1. Ge2 Pd1 Pt5 Si1 [Cm], neutral antisite Pt on the Ge sublattice (Pt<sub>Ge</sub>), calculated in a cell of 27 atoms: PBEsol mean density of states in a window of roughly ±0.4 eV centred on E<sub>F</sub> 0.421 states/eV per atom
2. CdZn7S7Se [Pm], neutral Cd interstitial, 32-atom cell: r2SCAN largest displacement of a host atom 0.387 Å
3. Al3 In1 P2 Sb2 [Cmm2], Ge substituting for Sb (Ge<sub>Sb</sub>), substitution level 1/8: r2SCAN cell parameter a 8.161 Å, unit-cell parameter b 8.378 Å, c 5.979 Å, average bond length at the dopant site (4 nearest neighbors) 2.493 Å, relative change in volume per atom -1.437 %
4. HgInCl [I4/mmm]: r2SCAN+rVV10 formation energy from the elements -0.64 eV per atom
5. C1 Mn2 Zn1 [P6<sub>3</sub>/mmc]: r2SCAN cell parameter a 2.864 Å, c 12.73 Å
6. Cs2 Pd1 Sb2 [Cmcm], (0 1 0) surface plane, 15.1 Å thick layer: LAK (remark: doubtful: it includes the strain energy of another functional's geometry) specific surface energy 0.19 J/m2
7. CdHg3Te4 [R3m], (11-20) surface, 11.5 Å film: r2SCAN ⟨d<sub>NN</sub>⟩ 2.798 Å, film thickness t from the outermost nuclear positions 9.737 Å, shortest interatomic distance d<sub>min</sub> 2.773 Å
8. Ag1 Pd1 Zr1 [I4mm], (1 1 0) surface plane, 12.3 Å thick layer: r2SCAN+SOC mean density of states in a window of roughly ±0.2 eV centred on E<sub>F</sub> 0.569 states/eV per atom